DFT results

orthorhombic Ga$_2$HfO$_2$Zr$_5$ (Amm2, no. 38) | HSEsol+SOC (remark: doubtful: it includes the strain energy of another functional's geometry) | enthalpy of mixing ΔH$_{mix}$ from the Cmcm end members Zr$_3$GaO and Hf$_3$GaO: -0.658 meV/atom